Calculated properties

Calculations on Sn-site vanadium in IrSn$_{2}$ (Fm-3m) (1 in every 16 substituted) with PBEsol yield an electronic density of states near the Fermi level (within about 0.4 eV) of 0.434 states/eV per atom.
With HSE06, we obtain for a (11-20)-oriented surface of AlPtSr$_{2}$ (R3m) (film thickness 4.3 Å) (remark: doubtful) an electronic density of states near the Fermi level (within about 0.2 eV) of 0.455 states/eV per atom.
With HSE06, we obtain for a neutral vacant Ge site (VGe) (site 4 of 6) in CGe$_{11}$ (C2) (Ge-rich environment, 24 atoms per supercell) (remark: doubtful: it includes the strain energy of another functional's geometry) an E$_{form}$ of 1.8 eV.
Calculations on AlCNNb (P3m1) with PBEsol yield a formation energy from the elements of -0.5 eV/atom.
Calculations on Ge-site P (PGe) (next to 2 Ge and 2 Si) in Ge$_{3}$SiSn$_{2}$ (Pmm2) (1 in every 12 substituted) with r²SCAN yield an a-axis lattice constant of 4.195 angstrom, a b-axis length of 12.71 angstrom, a cell length c of 5.856 angstrom, an avg. dopant–NN distance (4 neighbors) of 2.435 angstrom and a lattice volume change on a per-atom basis of -0.305 %.
With rev-vdW-DF2, we obtain for O-site Be (BeO) in O1-nickel dioxide (1 in every 18 substituted) a calculated largest gap near E$_{F}$ of 0.357 eV and a calculated energy of the lowest unoccupied state relative to the highest occupied state of 0.357 eV.
With rev-vdW-DF2, we obtain for Hf$_{2}$S$_{9}$SeSn$_{3}$ (Cm) a hole eff. mass (directional harmonic avg.) of 0.614 m0.
Calculations on a (1 0 0)-oriented surface of AlCo$_{2}$Zr$_{2}$ (Immm) (film thickness 4.0 Å) with HSE06 (remark: doubtful: it includes the strain energy of another functional's geometry) yield an E$_{surf}$ of 1.9 J m-2.